When LuTeI in Pmmn is calculated with an optimally tuned hybrid (PBE-based), the tuned share of exact exchange at short range is 34.4 % and the spread of the Wannier function that it's tuned on is 3.18 Å².

When PtGe2O6 in P4_2/mnm (temperature: 300, grain: 20) is calculated with Boltzmann equation in PET-MAD, on a structure that the potential relaxed and DFT didn't, the mean lattice thermal conductivity at 300 K by the Boltzmann equation in a learned potential is 27.92 W/(m K), the lattice thermal conductivity in its best direction at 300 K by the Boltzmann equation in a learned potential is 30.43 W/(m K), the lattice thermal conductivity in its worst direction at 300 K by the Boltzmann equation in a learned potential is 26.66 W/(m K), the ratio of the best direction's lattice thermal conductivity to the worst's at 300 K by the Boltzmann equation in a learned potential is 1.14, the mean lattice thermal conductivity with one isotope of each element at 300 K by the Boltzmann equation in a learned potential is 28.66 W/(m K) and the mean width of the phonons, as a share of their frequency, at 300 K by the Boltzmann equation in a learned potential is 0.8 %.

When KIn5S8 in C2/m is calculated with r²SCAN, the least direct gap in r2SCAN, from whose bands the model starts is 2.00 eV.

We ran GGA-PBEsol on YCo2B2C in I4/mmm and found that its formation energy is -0.5 eV/atom.

When OsIrAl2 in Fm-3m is calculated with r²SCAN, the plasma energy in r2SCAN is 7.12 eV, the resistivity at 300 K of a square wire 8 nm wide in r2SCAN is 12.2 μΩ cm, the phonon-limited resistivity at 77 K by Ziman's formula in r2SCAN is 0.68 μΩ cm, the rise of the phonon-limited resistivity with temperature at 300 K in r2SCAN is 0.38 % per K, the Drude lifetime of the electrons at 300 K in r2SCAN is 19.9 fs and the ratio of the highest to the lowest resistivity by direction in r2SCAN is 1.

We ran r2SCAN+rVV10 on Li2HfI6 in P-31m and found that its formation energy is -1.1 eV/atom.

We ran r2SCAN+U on MnPtI6 in P312 and found that its largest atomic moment is 4.60 μB, its magnetisation is 0.00 T and its lead of parallel spins over the best other order is -0.6 meV per magnetic atom.

We ran optB86b-vdW on NbS2ICl in P-1 and found that its volume is 25 Å³/atom.

We ran r²SCAN on Ba2ScO3F in I4mm and found that its density is 5.52 g/cm³, its energy above competing phases is -15 meV/atom and its cohesive energy is 6.05 eV/atom.

We ran r2SCAN+rVV10 on GaBF4 in I-42m and found that its formation energy is -2.6 eV/atom.

We ran r²SCAN on ZrCoAl5 in P4/mmm and found that its resistivity at 300 K of a square wire 8 nm wide in r2SCAN is 20.9 μΩ cm.

We ran G0W0@r2SCAN on ordered In0.5Ga0.5S in R3m (start: r²SCAN) and found that its least direct gap by G0W0 from r2SCAN is 2.28 eV and its excess of the least direct gap over the band gap by G0W0 from r2SCAN is 0.00 eV.